Calculations on thiophene adsorbed on bare monoclinic HfO2(-111) (coverage 0.76 per nm², intact) with RPBE-D3//r2SCAN+rVV10 (remark: not checked against measurements) yield an E_slab+ads − E_slab − E_ads,free of -0.83 eV.
With r2SCAN+rVV10, we obtain for BCl3 adsorbate on the clean (0001) surface of ruthenium (coverage 0.99 per nm², intact) (remark: this method missed its lab check; at best metastable, as a reacted form is lower in r2SCAN+rVV10) an E_slab+ads − E_slab − E_ads,free of -1.97 eV.
With optB88-vdW//rev-vdW-DF2, we obtain for adsorbed I atom on Si-terminated t-MoSi2(112) (remark: the same calculation in rev-vdW-DF2 missed its lab check) a chemisorption or physisorption energy (negative if bound) of -2.73 eV and an energy of formation from HI(g) and H2(g) of -1.65 eV.
With HSE06-D3//r2SCAN+rVV10, we obtain for amorphous SiO2 bearing 4.1 Si-CH3 per nm², with adsorbed TaCl5 (coverage 0.69 per nm², intact) (remark: not checked against measurements; one small patch, and a learned potential made the glass) an E_slab+ads − E_slab − E_ads,free of -0.67 eV.
With rev-vdW-DF2, we obtain for AlCl3 adsorbed on bare Ti(0001) (coverage 0.84 per nm², intact) (remark: the same calculation in r2SCAN+rVV10 missed its lab check; the program warned about an electronic state; may include a change of the slab's magnetic state; counts from the monomer, though the vapour can be largely dimers; at best metastable, as a reacted form is lower in r2SCAN+rVV10) an E_slab+ads − E_slab − E_ads,free of -3.57 eV.
Calculations on cyclo[CH(SiI3)CHCHCHCH] adsorbed on Si-terminated C49-TiSi2(021) (axes a < c < b) with optB88-vdW//rev-vdW-DF2 (remark: the same calculation in rev-vdW-DF2 missed its lab check) yield a chemisorption or physisorption energy (negative if bound) of -1.42 eV and a formation energy with HI(g), SiH4(g), CH4(g) and H2(g) as reference species of 2.29 eV.
With RPBE-D3//r2SCAN+rVV10, we obtain for CO on fluorinated β-Ga2O3(010) (2.9 terminal F and 8.7 bridging F per nm²) (coverage 0.73 per nm², intact) (remark: not checked against measurements; the surface is metastable, as it has a lower form) an E_slab+ads − E_slab − E_ads,free of -0.56 eV.
Calculations on NH2 adsorbate on dimerized Si0.5Ge0.5(100), 2×1 reconstruction, every dimer atom carrying exactly one Cl (coverage 0.82 per nm², intact) with HSE06-D3//r2SCAN+rVV10 (remark: not checked against measurements; distant slab atoms move, so it may depend on the cell's size; one random arrangement of the alloy; at best metastable, as a reacted form is lower in r2SCAN+rVV10; a bond of the surface opens) yield an E_slab+ads − E_slab − E_ads,free of -2.04 eV.